Calculated properties

At the HSE level, the delta-phase Y<sub>4</sub>Zr<sub>3</sub>O<sub>12</sub>(10-11) surface (t<sub>film</sub> = 9.6 Å) shows a VBM depth below vacuum of 6.30 eV.
At the HSEsol level, the TiNi<sub>3</sub>Al<sub>4</sub>(100) surface (I4/mmm, no. 139) (t<sub>film</sub> = 9.7 Å) shows a work function Φ of 4.51 eV.
At the HSE06+D3(BJ) level, a neutral sulfur vacancy defect (Vac<sub>S</sub>) (site 2 of 6) in Ti<sub>2</sub>Sn<sub>3</sub>S<sub>6</sub>Se<sub>4</sub> (P3m1, no. 156) (45-atom cell, chemical potentials of the pure elements) (remark: doubtful: it includes the strain energy of another functional's geometry) shows an E<sub>form</sub> of 2.58 eV.
At the EAM (force field) level, the Fe<sub>2</sub>Pt<sub>2</sub>Ni<sub>5</sub>(001) surface (C2/m, no. 12) (t<sub>film</sub> = 18.7 Å) shows a surface energy per unit area of 2.22 J/m^2.